When Ge at the In position (GeIn) in ordered In0.5Al0.5P (P-4m2) is calculated with HSE06, the d_min(Ge–P), q = +1 is 2.37 Å, the off-center displacement of Ge (charge state +1) is 0.00 Å, the d_min(Ge–P), q = 0 is 2.44 Å, the off-center displacement of Ge (charge state 0) is 0.01 Å, the d_min(Ge–P), q = -1 is 2.53 Å and the off-center displacement of Ge (charge state -1) is 0.03 Å.